Calculated properties

Compound; Symmetry; Case; Method; Remark; Result
SmRhO3; Pnma, orthorhombic; (001) facet, 5.3 Å film; HSE12; -; largest spin moment on one atom 4.902 μB
Ba3Tm2O5Cl2; I4/mmm, tetragonal; -; OFR2; -; largest spin moment on one atom 1.845 μB
U3ReO12; Im-3m, cubic; -; PBEsol+U; -; largest spin moment on one atom 0.380 μB
BaRhBiO6; P312, trigonal; (11-20) facet, 5.4 Å film; DFT (r2SCAN); -; largest spin moment on one atom 0.000 μB
NiAg2Cu4; R3m, rhombohedral; (11-20) facet, 4.0 Å film; r2SCAN+rVV10; -; largest spin moment on one atom 0.785 μB
Y2Co2In; P4/mbm, tetragonal; -; PBEsol+SOC; doubtful; largest spin moment on one atom 0.442 μB
FeCr2Se4; C2/m, monoclinic; (010) facet, 9.0 Å film; hybrid DFT (HSE06); -; largest spin moment on one atom 3.549 μB
LiTiSi2O6; C2/c, monoclinic; (001) facet, 7.4 Å film; r2SCAN+D3(BJ); -; largest spin moment on one atom 0.492 μB
SrCrMn2F8; Cmmm, orthorhombic; (010) facet, 11.1 Å film; DFT-PBEsol; not the ground state; largest spin moment on one atom 4.334 μB
Ni5Si; Cmmm, orthorhombic; neutral Ni-site vacancy (site 3 of 3), 36-atom cell; HSEsol; -; largest spin moment on one atom 0.816 μB
Tl2ReCl2Br4; C2/m, monoclinic; -; HLE16; not the ground state; largest spin moment on one atom 2.539 μB
CrAsTe; Pca21, orthorhombic; -; DFT (LDA); -; largest spin moment on one atom 3.361 μB
CoCNO2H5Cl2; C2/c; -; rVV10; -; largest spin moment on one atom 2.511 μB
2H-aluminum nitride; -; Al-site Ir, 1 in 24; DFT-PBEsol; doubtful: differences from other cells or methods may come from unequal k-meshes, smearings or other settings; largest spin moment on one atom 0.833 μB
OsTlCl6; R-3m, rhombohedral; -; DFT (r2SCAN); -; largest spin moment on one atom 1.753 μB
CsKO2; C2/c, monoclinic; neutral Cs-site vacancy, 32-atom cell; TASK; doubtful: the cell's symmetry or starting geometry may have kept it from a lower structure; largest spin moment on one atom 0.146 μB
Pd9NiIn2; P4/mmm; Ag substituting for Pd (site 3 of 4), 1 in 18; HISS; doubtful: the run may have ended in a false, metastable or unconverged electronic or spin state; largest spin moment on one atom 1.559 μB
Rb3TiCl6; R-3, rhombohedral; -; r2SCAN+D3(BJ)-ATM; -; largest spin moment on one atom 0.877 μB
MnPdP; P4/nmm, tetragonal; (100) facet, 3.6 Å film; PBEsol+SOC; -; "largest spin moment on one atom 3.521 μB; largest orbital moment on one atom, in size 0.008 μB"
Ge4Si; I41/amd, tetragonal; neutral Si-site vacancy, 50-atom cell; WC; -; largest spin moment on one atom 0.000 μB
Li2CrO2F; P-3m1, trigonal; -; PBEsol+SOC; not the ground state; "largest spin moment on one atom 2.802 μB; largest orbital moment on one atom, in size 0.030 μB"
Sr6PdNi; P-31c; neutral Sr vacancy, 32-atom cell; optB88-vdW; -; largest spin moment on one atom 0.000 μB
Ag3MnF7; -; (010) film, about 11 Å thick (on the ordered crystal's own axes), with Na for the outermost Ag; vdW-DF2; -; largest spin moment on one atom 2.617 μB
Cs2MoOCl5; I4mm, tetragonal; (100) facet, 10.7 Å film; DFT (r2SCAN); -; largest spin moment on one atom 0.481 μB
VS2N3Cl2; P-1; P substituting for N (next to 1 S and 1 V), 16.7% P; r2SCAN+D3(BJ); doubtful: differences from other cells or methods may come from unequal k-meshes, smearings or other settings; largest spin moment on one atom 0.873 μB
CsNiC2N2Br; I4/mmm, tetragonal; -; DFT (LDA); -; largest spin moment on one atom 1.404 μB
Ca2RuCuO6; R3; -; DFT-PBEsol; -; largest spin moment on one atom 1.103 μB
Gd2Te3; Pnma; (100) surface, 11.9 Å film; LDA+U; -; largest spin moment on one atom 6.909 μB
Na6CoSe4; P63mc, hexagonal; -; DFT-PBEsol; -; largest spin moment on one atom 2.165 μB
NaMoTl2F6; Fm-3m; -; r2SCAN+rVV10; -; largest spin moment on one atom 1.963 μB
Ti4VCrN6; C2/m, monoclinic; neutral Ti-site vacancy (site 1 of 2), 24-atom cell; DFT (r2SCAN); doubtful; largest spin moment on one atom 2.338 μB
Cs4CdNi3F12; R-3m, rhombohedral; -; HLE16; -; largest spin moment on one atom 1.622 μB